Within binary-encounter-Bethe (BEB) theory on Hartree-Fock orbitals with an ωB97M-V threshold, gaseous Pd(acac)2 (name: bis(acetylacetonato)palladium) (remark: not checked against measurements; Hartree-Fock's electronic state may differ from DFT's) is found to have a Maxwellian electron-impact ionization rate coefficient at T<sub>e</sub> = 2 eV of 7.2e-16 m³/s, a Maxwellian electron-impact ionization rate coefficient at T<sub>e</sub> = 3 eV of 5.3e-15 m³/s, a Maxwellian electron-impact ionization rate coefficient at T<sub>e</sub> = 5 eV of 3.5e-14 m³/s and a Maxwellian electron-impact ionization rate coefficient at T<sub>e</sub> = 10 eV of 1.9e-13 m³/s.
The reaction Ru(tmm)(CO)3 → C7H5O3Ru* + H* (by C-H scission; Ru(tmm)(CO)3 = tricarbonyl(trimethylenemethane)ruthenium) at a full inhibitor layer of C6H6 (bound by C6H6 → C6H6*; 2.5 per nm²) on clean ruthenium (0001) surface (slab cell with a surface area of 1.57 nm²) was studied in r2SCAN+rVV10 (remark: an inhibitor lifts off the surface, over an unknown barrier; includes a rearrangement of the surface; the inhibitors move aside, over an unknown barrier), where its Bader charge on the reacting C atom in the transition state equals -0.34 e and its Bader charge on the reacting H atom in the transition state equals -0.06 e.